Simulation summary

With r2SCAN+U+rVV10, we obtain for MnH2Cl6 (No. 15) an electron effective mass m* of 10.00 m_0.